First-principles data

Task: estimate the HSE06 (free layers: 2, k points: 12, layers: 4) result for oxygen on a monolayer of Al on Au(111) at +2% strain.
Answer: O adsorption energy from 1/2 to 1 ML -5.80 eV

Q: What does the mean of r²SCAN and BEEF-vdW give for oxygen on a monolayer of V on Nb on V(110) at +2% strain (remark: a layer is far from its own lattice)?
A: The O adsorption energy from 1/2 to 1 ML is -3.91 eV and the energy of swapping the top two layers under oxygen is 0.096 eV/atom.

Q: What does HSE06 give for O_ads on Ag(111) covered with one monolayer of Al (strain = +3%)?
A: The O adsorption energy from 1/2 to 1 ML is -5.84 eV.

Task: estimate the the mean of r²SCAN and BEEF-vdW result for atomic oxygen on the Mo monolayer supported on Rh/Re(0001).
Answer: O adsorption energy from 1/2 to 1 ML -3.77 eV and energy of swapping the top two layers under oxygen 0.77 eV/atom